Computed values

Formula & Space group & Method & Remark & Result \\
\hline
AsBa4Br4Cl & Immm & DFT-r2SCAN & doubtful & hole conductivity effective mass (directional harmonic mean) 0.953 mₑ \\
Al2B2NP3 & C2 & DFT-r2SCAN & - & hole conductivity effective mass (directional harmonic mean) 0.328 mₑ \\
Ag2GeS3 & Cc & DFT-PBEsol & doubtful: the gap is so narrow that the bands may be inverted & hole conductivity effective mass (directional harmonic mean) 0.224 mₑ \\
Ca6S6Se2Sn & Fm-3m & rev-vdW-DF2 & - & hole conductivity effective mass (directional harmonic mean) 0.469 mₑ; VRH shear modulus G 33.08 GPa; isotropic Young's modulus in the Voigt–Reuss–Hill (VRH) scheme 81.02 GPa; single-crystal elastic constant C11 107.7 GPa; single-crystal elastic constant C12 19.72 GPa \\
MgSc2Se4 & R3m & DFT-r2SCAN & - & hole conductivity effective mass (directional harmonic mean) 0.445 mₑ \\
In2O6SiZn & R3 & DFT-r2SCAN & - & hole conductivity effective mass (directional harmonic mean) 2.154 mₑ \\
AgCaGaTe3 & Cm & DFT (LDA) & doubtful: the gap is so narrow that the bands may be inverted & hole conductivity effective mass (directional harmonic mean) 0.435 mₑ \\
Sr2CaSnSe4 & P2/m & WC & - & hole conductivity effective mass (directional harmonic mean) 0.575 mₑ \\
CaHfN2 & I-42d & mTASK & - & hole conductivity effective mass (directional harmonic mean) 1.377 mₑ \\
AuLaOS & Cmme & DFT-PBEsol & - & hole conductivity effective mass (directional harmonic mean) 0.269 mₑ; VRH shear modulus G 34.08 GPa; isotropic Young's modulus in the Voigt–Reuss–Hill (VRH) scheme 90.28 GPa; ν_VRH 0.324; longitudinal sound velocity vl (polycrystalline) 3.931 km/s \\
GeMg2O4 & Imma & r2SCAN+D3(BJ) & doubtful & hole conductivity effective mass (directional harmonic mean) 2.436 mₑ \\
Cl4InK & I-4 & DFT-PBEsol & - & hole conductivity effective mass (directional harmonic mean) 1.450 mₑ \\
Ag2Pb2S3 & C2/m & MGGAC & - & hole conductivity effective mass (directional harmonic mean) 0.582 mₑ \\
Be2Cd3STe4 & Imm2 & PBEsol+D3(BJ) & - & hole conductivity effective mass (directional harmonic mean) 0.449 mₑ \\
BeCd2ZnTe4 & R3m & r2SCAN+D3(BJ) & - & hole conductivity effective mass (directional harmonic mean) 0.277 mₑ \\
Ba2CaO8Ta2 & R-3m & DFT-r2SCAN & doubtful & hole conductivity effective mass (directional harmonic mean) 2.919 mₑ \\
Ba2Hf2O7Sr & I4/mmm & HISS+SOC & doubtful & hole conductivity effective mass (directional harmonic mean) 1.478 mₑ \\
As2Ir2SeTe & P21 & rev-vdW-DF2 & - & hole conductivity effective mass (directional harmonic mean) 0.407 mₑ; energy of mixing ΔE_mix (reference states: IrAsTe and IrAsSe, both in space group P213) 28.30 meV per atom \\
CCuF3O3S & R-3 & rVV10 & - & hole conductivity effective mass (directional harmonic mean) 4.909 mₑ; highest zone-center phonon frequency of the computed cell 1102 cm^-1 \\
FrGaO2 & I-42d & DFT-PBEsol & - & hole conductivity effective mass (directional harmonic mean) 2.322 mₑ; VRH shear modulus G 29.83 GPa; isotropic Young's modulus in the Voigt–Reuss–Hill (VRH) scheme 78.84 GPa; single-crystal elastic constant C11 138.0 GPa; single-crystal elastic constant C12 37.47 GPa \\
CsCuMgSe2 & Cmme & rev-vdW-DF2 & doubtful & hole conductivity effective mass (directional harmonic mean) 1.061 mₑ \\
Al2BPAs2 & P3m1 & DFT (LDA) & - & hole conductivity effective mass (directional harmonic mean) 0.239 mₑ \\
Sr2ScSbO6 & Fm-3m & vdW-DF3-opt1 & - & hole conductivity effective mass (directional harmonic mean) 1.146 mₑ; VRH shear modulus G 98.74 GPa; isotropic Young's modulus in the Voigt–Reuss–Hill (VRH) scheme 244.6 GPa; single-crystal elastic constant C11 310.5 GPa; single-crystal elastic constant C12 78.83 GPa; single-crystal elastic constant C44 88.74 GPa \\
RbRhTe2 & R-3m & DFT (LDA) & - & hole conductivity effective mass (directional harmonic mean) 0.567 mₑ \\
AgBr4H2Rb & I222 & r2SCAN+D3(BJ) & doubtful & hole conductivity effective mass (directional harmonic mean) 1.956 mₑ \\
B3N2P & I-4m2 & DFT-PBEsol & doubtful & hole conductivity effective mass (directional harmonic mean) 0.272 mₑ \\
InScGaB2N5 & Cm & DFT-PBEsol & doubtful & hole conductivity effective mass (directional harmonic mean) 0.689 mₑ \\
K4Na4OSSe2 & I4mm & DFT-PBEsol & doubtful & hole conductivity effective mass (directional harmonic mean) 1.687 mₑ \\
Ca2Mg4S5Te & C2/m & DFT-PBEsol & - & hole conductivity effective mass (directional harmonic mean) 0.400 mₑ; VRH shear modulus G 41.74 GPa; isotropic Young's modulus in the Voigt–Reuss–Hill (VRH) scheme 103.2 GPa; highest zone-center phonon frequency of the computed cell 355.4 cm^-1; energy of mixing ΔE_mix (reference states: CaMg2S3 and CaMg2Te3, both in space group P-3m1) 34.87 meV per atom; ν_VRH 0.236 \\
F4LiMgTl & I4mm & rSCAN & - & hole conductivity effective mass (directional harmonic mean) 1.247 mₑ \\
AlInO6SnSr & R3 & DFT-PBEsol & doubtful & hole conductivity effective mass (directional harmonic mean) 2.382 mₑ \\
LiO3V & Cm & LDA+U & - & hole conductivity effective mass (directional harmonic mean) 2.837 mₑ \\